Computed values

Formula  Space group  Method  Result
Dy-123 (Dy-123)  -  r2SCAN  formation energy -2.1 eV/atom
YCuAsO  No. 129  r2SCAN  colour CIELAB (L*) 52; colour CIELAB (a*) -10; colour CIELAB (b*) -5; colour CIELAB (C*) 11